{"formula": "SiH2Cl2 adsorbed on Ni/Si-terminated NiSi(111) precovered with 0.6 iPr-dad per nm²", "case": "1.54 nm² cell, iPr-dad: 1,4-diisopropyl-1,4-diazabutadiene", "xc": "RPBE//rev-vdW-DF2", "remark": "the same calculation in rev-vdW-DF2 missed its lab check on clean surfaces; the clean surface's cell may differ in width", "adsorption energy difference from the bare surface (positive if weaker) [eV]": -0.09}
{"formula": "Ru(dmbd)(CO)3 adsorbed on Ru(0001) precovered with 7.5 H per nm²", "case": "1.59 nm² cell, dmbd: 2,3-dimethylbutadiene", "xc": "RPBE//rev-vdW-DF2", "remark": "the same calculation in rev-vdW-DF2 missed its lab check on clean surfaces; a ligand is bound by another atom than usual; an adsorbed state may be short-lived", "adsorption energy difference from the bare surface (positive if weaker) [eV]": 0.35}
{"formula": "atomic Cl adsorbed on Si-terminated Mo3Si(110) precovered with 3.0 C6H6 per nm²", "case": "2.03 nm² cell", "xc": "rev-vdW-DF2", "remark": "this method missed its lab check on clean surfaces; the clean surface's cell may differ in width", "adsorption energy difference from the bare surface (positive if weaker) [eV]": -0.16}
{"formula": "C2H4 on Al/Ni-terminated NiAl(110) with 6.4 preadsorbed Al(CH3) per nm²", "case": "A = 0.94 nm²", "xc": "rev-vdW-DF2", "remark": "this method missed its lab check on clean surfaces; it binds differently on the clean surface", "adsorption energy difference from the bare surface (positive if weaker) [eV]": 0.35}
{"formula": "NH2 on (CH3)3CN-precovered Mo(110) (2.9 (CH3)3CN/nm²)", "case": "A = 1.75 nm²", "xc": "rev-vdW-DF2", "remark": "this method missed its lab check on clean surfaces; the clean surface's cell may differ in width", "adsorption energy difference from the bare surface (positive if weaker) [eV]": 0.19}
{"formula": "AlH(CH3) adsorbed on Al-terminated θ-CuAl2(001) precovered with 2.2 hfac per nm²", "case": "1.83 nm² cell, hfac: hexafluoroacetylacetonate", "xc": "RPBE//rev-vdW-DF2", "remark": "the same calculation in rev-vdW-DF2 missed its lab check on clean surfaces; the layer rearranges into a lower form than its reference; the search may have missed a lower arrangement of the layer; the clean surface's cell may differ in width", "adsorption energy difference from the bare surface (positive if weaker) [eV]": 0.10}
{"formula": "atomic Si adsorbed on Si-terminated CoSi2(111) precovered with 16.1 Si per nm²", "case": "A = 1.49 nm²", "xc": "RPBE//rev-vdW-DF2", "remark": "the same calculation in rev-vdW-DF2 missed its lab check on clean surfaces; the clean surface's cell may differ in width", "adsorption energy difference from the bare surface (positive if weaker) [eV]": 0.58}
{"formula": "NH2 adsorbate on Rh(111) precovered with acetylacetonate (acac) at an areal density of 1.9 nm⁻²", "case": "1.57 nm² cell, acac: acetylacetonate", "xc": "r2SCAN+rVV10//rev-vdW-DF2", "remark": "the same calculation in rev-vdW-DF2 missed its lab check on clean surfaces; the slab's lower magnetic state isn't used; the clean surface's cell may differ in width", "adsorption energy difference from the bare surface (positive if weaker) [eV]": -0.03}